Computed values

crystal; symmetry; system; functional; remark; result
CaVZnF6; P312; on the lattice of SrVZnF6; ωB97X; -; magnetic moment per atom 0.3 Bohr magnetons per atom
NbTe2; No. 160; -; r²SCAN+rVV10; -; "N(E) within ~0.2 eV of EF 0.937 states/eV per atom; average Fermi velocity 2.594 10⁵ m/s"
Cu4Ca2SeO3; No. 8; -; GGA-PBEsol; -; compression modulus 87 GPa
Cu3CdZn2Te6; P3m1; -; GGA-PBEsol; -; compression modulus 54 GPa
V2Mg2O7; No. 12; biaxially strained by -1.5% in the (100) plane; EV93; -; theoretical minimum direct band gap 2.979 eV
WPbBaO6; No. 149; -; r2SCAN meta-GGA; without LO-TO splitting; highest-frequency Γ mode without LO–TO splitting 765 1/cm
LuSeO3F; No. 11; -; r2SCAN meta-GGA; -; lowest ω_opt(Γ) (< 0 if imaginary) 47.36 1/cm
Mo2Si; No. 162; -; r2SCAN meta-GGA; -; mean atomic volume 18 Å³ per atom
VTaHf2S4Se4; No. 12; -; vdW-DF; -; magnetic moment per atom 0.2 Bohr magnetons per atom
TiZr3P2Se4; No. 6; -; r²SCAN+D3(BJ); without LO-TO splitting; highest-frequency Γ mode without LO–TO splitting 385 1/cm
AlCaSr; No. 129; -; GGA-PBEsol; -; mean atomic volume 34 Å³ per atom
AuCaSrP; No. 216; -; HSE06 hybrid DFT; -; theoretical VBM–CBM gap 0.8 eV